DFT-r2SCAN gives Hf_In in InTe (#225) (1 in 16) a D(E) averaged from about 0.4 eV below to about 0.4 eV above EF of 0.423 states/eV per atom. DFT-r2SCAN gives V_Cs[0] (site 1 of 2) in CsNiF₃ (#160) (30-atom cell) a maximum change in position of a host atom of 0.153 angstrom. DFT-HSE06 predicts that Cd_Mg in MgPd₄In₃ (#139) (1 in 4) has a D(E) averaged from about 0.4 eV below to about 0.4 eV above EF of 0.276 states/eV per atom. DFT-PBEsol gives a (111)-oriented slab of Pd₂Ni₆N (about 8 Å thick (on the ordered crystal's own axes), with Cu for the outermost Ni) a D(E) averaged from about 0.2 eV below to about 0.2 eV above EF of 1.033 states/eV per atom, a near-EF spin polarization of -22.75 % and a maximum atom-resolved spin moment of 0.239 Bohr magnetons. PET-OMat-S (machine-learned potential) predicts that Fe_Pt[0] in FeRh₂Pt (#123) (32-atom cell, from the pure elements) has a ΔEf of 0.5 eV. DFT (LDA) gives Mo_V in KVCl₆ (#216) (1 in 4) a substitution energy E_sub of 0.7 eV. DFT-PBEsol gives Ba₈Ir₄AlGa₃ (#160) a D(E) averaged from about 0.4 eV below to about 0.4 eV above EF of 0.928 states/eV per atom, a G_VRH of 4.51 GPa, a polycrystalline Young's modulus (Hill) of 12.51 GPa, an elastic stiffness constant C11 of 45.85 GPa, an elastic stiffness constant C12 of 33.93 GPa and an elastic stiffness constant C13 of 5.90 GPa. vdW-DF2 predicts that the (0 0 1) TiCuSb surface (#139) (13.4 Å film) has a D(E) averaged from about 0.2 eV below to about 0.2 eV above EF of 0.881 states/eV per atom. DFT-r2SCAN predicts that SrSiBi₂O₈ (#147) (remark: doubtful) has a hole eff. mass (directional harmonic avg.) of 2.547 m_0. GAM predicts that the (1 0 1) V₈Pt surface (#139) (8.6 Å film) (remark: doubtful: it includes the strain energy of another functional's geometry) has a surface energy per unit area of 3.2 J/m². r2SCAN+rVV10 predicts that a neutral Mo vacancy (next to 6 Se) in TaMo3Se7Te (Cm) (24-atom cell) has a mean outward relaxation of the nearest neighbours around the defect of 0.060 angstrom and a maximum change in position of a host atom of 0.228 angstrom. optB88-vdW gives Ag_Ca in CaSnO₃ (#148) (1 in 8) (remark: doubtful: it includes the strain energy of another functional's geometry) a substitution energy E_sub of 7.4 eV. DFT-PBEsol gives the (1 0 1) Ti₅Mn₄Fe surface (#123) (11.5 Å film) a work function Φ of 3.7 eV. vdW-DF-cx gives a (100)-oriented slab of TiPt₅ (about 10 Å thick, with Co for the outermost Pt) (remark: doubtful) a net magnetization of 0.5 μ_B/atom. optB88-vdW gives Clᵢ[0] in W₆PCl₁₇ (#44) (24-atom cell, from the pure elements) (remark: doubtful: it includes the strain energy of another functional's geometry) a ΔEf of 1.4 eV. DFT-r2SCAN gives the (1 0 0) CaMg₅La₂ surface (#139) (9.9 Å film) a computed band gap of 0.0 eV. TASK gives a neutral Mg-on-Ni antisite in MgNi (P63/mmc) (36-atom cell) a D(E) averaged from about 0.4 eV below to about 0.4 eV above EF of 0.610 states/eV per atom. r2SCAN+SOC gives the (100) surface of Ag8As (I4/mmm) (8.7 Å film) (remark: doubtful) a work function Φ of 4.3 eV. BEEF-vdW gives Cd_Mg (site 1 of 4) in Mg₉In₂Sn (#123) (1 in 36) a substitution energy E_sub of 0.1 eV. DFT-PBEsol gives the (1 1 0) MnPd₈ surface (#139) (11.6 Å film) a mean NN distance of 2.685 angstrom, a slab thickness between the outermost nuclei of 9.552 angstrom and a min. internuclear distance of 2.665 angstrom. DFT (LDA) gives Mn_Ta in TaTe₄ (#15) (1 in 6) (remark: doubtful: it includes the strain energy of another functional's geometry) a substitution energy E_sub of 1.9 eV. rev-vdW-DF2 predicts that Mn substituting for Ni in PdNiGe (P4/nmm) (1 in 8) has a D(E) averaged from about 0.4 eV below to about 0.4 eV above EF of 0.339 states/eV per atom, a near-EF spin polarization of -38.19 %, a net μ_spin per cell of 2.524 Bohr magnetons and a maximum atom-resolved spin moment of 2.503 Bohr magnetons. HISS predicts that the (0 0 1) Y₄CoAg surface (#15) (11.6 Å film) has a computed band gap of 0.0 eV. DFT-HSE06 gives the (1 1 0) CdGeN₂ surface (#122) (5.2 Å film) a surface energy per unit area of 1.6 J/m². DFT-PBEsol gives CaMgCu (P4/nmm) a D(E) averaged from about 0.4 eV below to about 0.4 eV above EF of 0.588 states/eV per atom. DFT-HSE06 predicts that I_Br (site 2 of 2) in CaHBr₂ (#2) (1 in 16) has a unit cell dimension a of 4.299 angstrom, a lattice parameter b of 7.449 angstrom and an average bond length at the dopant site (3 nearest neighbors) of 3.141 angstrom. DFT-r2SCAN predicts that a (110)-oriented slab of La₃Ag₂Zn (about 11 Å thick ({110} on the underlying cubic axes)) has a work function Φ of 2.8 eV. DFT-PBEsol predicts that Cu₃Sc₂InO₆ (#12) has a B0 of 142 GPa. WC gives SrMg5TeSe5 (P1) (remark: doubtful: it includes the strain energy of another functional's geometry) a ΔEf of -1.4 eV atom⁻¹. v2-sregTM gives VAs4 (C2/c) a D(E) averaged from about 0.4 eV below to about 0.4 eV above EF of 0.491 states/eV per atom. DFT-PBEsol predicts that the (1 0 0) SrRh₂Ga₂ surface (#129) (4.3 Å film) has a work function Φ of 3.2 eV. DFT-r2SCAN predicts that TiPd₂In (#194) has a D(E) averaged from about 0.2 eV below to about 0.2 eV above EF of 0.366 states/eV per atom.